First-principles data

Al5GaN6, thin (10-10)-oriented layer, ~9 Å thick ({11-20} of the parent hexagonal lattice) / LDA / VBM depth below vacuum: 6.14 eV
CsKAgBiBr6 [#216] / r2SCAN+D3(BJ) (remark: doubtful: it includes the strain energy of another functional's geometry) / enthalpy of formation: -1.42 eV atom⁻¹
ZnCuF4 [#140] / SevenNet-0 (machine-learned potential) / maximum phonon frequency at Γ (simulation cell): 432.3 cm-1
rock-salt TiN [Fm-3m], (001) surface, 6.3 Å film / WC (remark: doubtful: it includes the strain energy of another functional's geometry) / specific surface energy: 1.46 J/m^2
SiGeS2Se2 [#1] / PBEsol / electron effective mass m*: 0.51 mₑ
Ru3Rh2NiAl6 [#12], neutral ruthenium vacancy (14-fold site), 24 atoms per supercell, pure elements as reference / AM05 (remark: doubtful: it includes the strain energy of another functional's geometry) / formation energy E_f: 1.77 eV
Sb2S3 [#62], two-dimensional (2D) nanosheet, 2-layer slab / HSE06@PBE (remark: doubtful: the step to a band edge, which was taken from another method's bands, may not hold here) / VBM depth below vacuum: 5.73 eV
Ti (10-10) [#191], film 12.9 angstroms in thickness / EAM (force field) / specific surface energy: 1.26 J/m^2 [expt.: Ti (phase not stated): mean surface energy 1.69 J/m² (solid-vapor, at the melting point)]